Simulation summary

crystal	space group	system	theory	remark	highest spin magnetic moment among all atomic sites [μ_B]
Na₂UI₆	R-3	2D sheet, 1 layer	r²SCAN+D3(BJ)	-	2.088
RbVSe₂	Fddd	-	HSEsol	doubtful: the run may have ended in a false, metastable or unconverged electronic or spin state	1.849